DFT results

r2SCAN+rVV10 gives trigonal CaI₂(0001) on top of cubic C(111) a shortest distance across of 3.09 Å.
r2SCAN+rVV10 gives orthorhombic Ca₂SiO₄(100) on top of rhombohedral TlErS₂(0001) a work of separation of 0.518 J/m², a shortest distance across of 2.57 Å and an interface dipole of -0.856 eV.
r2SCAN predicts that Ga₂ZnGeP₄ (I-42m) has a bulk modulus of 86 GPa.
r2SCAN+rVV10 with HSE06 band edges predicts that P4/nmm WO3(001) on Cmcm Ta3N5(110) has a valence offset (film less substrate) of -1.90 eV and a conduction offset (film less substrate) of -2.47 eV.